When an O atom (bonded to 2 In and 1 Zn; to 3 In and 1 Zn without the defect; 2.66 Å from the defect) at an O vacancy holding one H (charge +1; as H on metal; the missing O was bonded to 4 In; nearest metals In at 2.2 Å, In at 2.3 Å, In at 2.5 Å, In at 2.5 Å and Ga at 3.5 Å) in amorphous InGaZnO4 of low density (5.53 g/cm³) is calculated with HSE06 on r²SCAN geometries (remark: such values missed their lab check; a learned potential made the glass), the ¹⁷O quadrupolar coupling constant C_Q is 4.84 MHz.